Computed values

Task: estimate the RPBE result for Li4ZnF6 (space group C2) (compare: mixture).
Answer: volume in RPBE 10.60 Å³ per atom and formation energy in RPBE -2.657 eV per atom

Q: What does HSE give for hexagonal Cd3SbTeSe3I (space group P6_3mc)?
A: The computed band gap is 2.62 eV.

When Bi2O3 (monoclinic, P21/c) is measured, the cohesive energy is 3.573 eV per atom (0 K). When Bi2O3 (α (bismite), P21/c) is measured, the density is 9.371 g/cm³ (298 K, X-ray density).
Q: What does r²SCAN give for HP-Bi2O3?
A: The density is 9.64 g/cm³, the energy above competing phases is 35 meV/atom and the cohesive energy is 3.87 eV/atom.

Q: What does HSE give for Cs3InAs2 (space group Ibam)?
A: The computed band gap is 1.18 eV.

Task: estimate the GGA-PBE result for trigonal RbCa2IO6 (space group P-31m).
Answer: density 3.05 g/cm³, energy above competing phases -91 meV/atom and cohesive energy 4.20 eV/atom

Q: What does GGA-PBE give for trigonal HgAs2O6 (space group P-31m)?
A: The bulk modulus is 122 GPa.

Q: What does HSE give for Hf3Te2S2Br4 (space group P2/m)?
A: The computed least direct gap is 1.22 eV.

Task: estimate the GGA-PBE result for scheelite-type NaReO4.
Answer: computed band gap 3.80 eV

Task: estimate the GGA-PBE result for rhombohedral Y2Zn2Ge2Te (space group R-3m).
Answer: volume 23.3 Å³/atom

Q: What does r2SCAN+rVV10 give for KTiVO5 (space group P21/c)?
A: The density is 3.28 g/cm³ and the cohesive energy is 5.94 eV/atom.

Q: What does r2SCAN+U give for monoclinic K3CoF6 (space group C2/m)?
A: The energy of formation is -2.72 eV/atom.

Task: estimate the r2SCAN+rVV10 result for hexagonal Cd3GaSb3 (space group P-6m2).
Answer: density 6.51 g/cm³, energy above competing phases 246 meV/atom, cohesive energy 2.06 eV/atom and states at Fermi level 0.43 per eV per atom

Q: What does r2SCAN+rVV10 give for Rb2Pd3Se4 (space group Fddd)?
A: The density is 5.67 g/cm³, the energy above competing phases is -58 meV/atom and the cohesive energy is 3.68 eV/atom.

Task: estimate the r2SCAN+U+rVV10 result for VTcBr2Cl4 (space group Cm).
Answer: density 3.69 g/cm³ and energy above competing phases -20 meV/atom

Q: What does HSE give for orthorhombic Li4BN2(N3) (space group Cmmm)?
A: The computed band gap is 3.25 eV.

Q: What does r²SCAN give for orthorhombic Sr3Fe8Ge2As6 (space group Cmm2)?
A: The energy of formation is -0.40 eV/atom.